DFT results

Formula, System, Functional, Remark, Force on the bombarding species [eV/Å], Projectile–Cl nearest-neighbor distance [Å], Projectile depth d below the host's uppermost atom (d < 0 above it) [Å], Projectile kinetic energy [eV]
mixed H/Cl-terminated Si(111) obtained by exchanging 5.2 H per nm² for Cl on the fully H-capped top Si atoms, "one impact of a neutral 25 eV Ar atom, 0° incidence, line of flight 1.16 Å from Cl located 2.0 Å above the top and 1.16 Å from Si located 0.1 Å under the top, surface temperature 0 K, at the frame of greatest force on the projectile", r2SCAN molecular dynamics, "one trajectory, not a mean", 21.8, 1.80, -3.11, 14.73